We ran r2SCAN meta-GGA on the (110) surface of ErAu2In (Fm-3m) (4.9 Å film) (remark: doubtful: this method may have relaxed the cell to another structure than the given one) and found that its average DOS within approximately ±0.2 eV of the Fermi level is 1.006 states/eV per atom and its spin polarization P close to the Fermi level is -55.22 %.
When Ti₉Al₄Ga₂ (Cm) is calculated with PET-OMat-S (machine-learned potential), the heat of formation is -0.3 eV/atom.
We ran PET-OMAD-S (machine-learned potential) on YSc2In3Te6 (C2/m) and found that its volume is 30 Å³/atom.
We ran SCAN0 on ordered BeGe₀.₅Si₀.₅AsP (P1) and found that its volume is 18 Å³/atom.